DFT results

| crystal | space group | method | result |
|---|---|---|---|
| Ca2PBr | R-3m | r2SCAN+rVV10 | theoretical band gap Eg 1.82 eV |
| IrRh₂Mg₈ | C2/m | r²SCAN | σ_abs/V for a small spherical nanoparticle in water at λ = 400–700 nm 19 μm²/μm³; σ_abs/V for a small spherical nanoparticle in water at λ = 700–1350 nm 5.7 μm²/μm³ |